Ti5Sc3BiO16 (space group No. 12) by DD-r2SCANH with spin-orbit coupling → difference between the lowest direct and fundamental band gaps (E_dir − Eg) in DD-r2SCANH 0.39 eV
ordered Zr0.25Ti0.75O2 (space group No. 15) by r2SCAN → magnetic moment 0.00 μB/atom
InAsS4 (space group I-4) by HSE06+D3 → magnetic moment 0.00 μB/atom
Mo2Ta7RbN10 (space group No. 194) by r2SCAN+rVV10 → magnetic moment 0.00 μB/atom
Sc2MgC (space group P3m1) by PBEsol → shear modulus G 34 GPa, Young's modulus E 86 GPa
PtMgLu2O6 (space group No. 14) by r2SCAN → volume per atom 11.2 Å³/atom
NaSiSe2 (space group No. 2), (1-21) surface by r2SCAN+rVV10 → E_surf 0.39 J/m2
Li6HfZr2N6 (space group P-31m) by r2SCAN → E_form -1.33 eV per atom
ZrBa2Se2S2 (space group No. 139) by HSE06 → magnetic moment 0.00 μB/atom
ZnRuN2 (space group I-42d) by r2SCAN → bulk modulus K 187 GPa
Ga4SbAsP2 (space group Pmn21) by r2SCAN+rVV10 → volume per atom 22.6 Å³/atom
Na2TlPt3Ir3B7N7Te12 (space group P3) by r2SCAN+rVV10 → interlayer sliding barrier 0.50 meV/Å^2
Ti2BO (space group No. 166) by r2SCAN → shear modulus G 153 GPa, Young's modulus E 374 GPa
MgCdSb4SiBr8 (space group Cm), (10-2) surface by r2SCAN+rVV10 (remark: may be polar) → E_surf 0.24 J/m2
HfTaN3 (space group R-3) by r2SCAN → calculated direct band gap 2.18 eV
Ni2V8O15 (space group C2/c) by r2SCAN → volume per atom 9.8 Å³/atom